Simulation summary

At the hybrid DFT (HSE06) level, V_O with added F near the a-Al2O3/a-InGaZnO4 interface (2.5 Å into the amorphous InGaZnO4 from interface 2) (remark: one site in one model; a nearby site is lower; a lower state of another sort isn't counted; a lower structure may be missing; not checked against measurements) shows an EB, positive when bound, relative to interstitial F 6.3 Å deep in amorphous InGaZnO4, EF = E_VBM of amorphous InGaZnO4 of -0.98 eV and an Eb(F) referenced to F interstitial 6.3 Å inside a-InGaZnO4, bound > 0, EF = midgap of a-InGaZnO4 of 1.64 eV.